{"formula": "monoclinic hafnium(IV) oxide", "case": "Cu at the Hf position, total spin moment of 1 μB in the 0 charge state and 2 μB in the -1 charge state, with a metastable structure in the 0 charge state", "xc": "r²SCAN", "remark": "the same atoms are lower as another defect; may be a broken-symmetry spin state; the spin is unsure; such energies were too low in their lab check", "photon energy of vertical emission on electron capture at charge 0, if radiative [eV]": 3.69}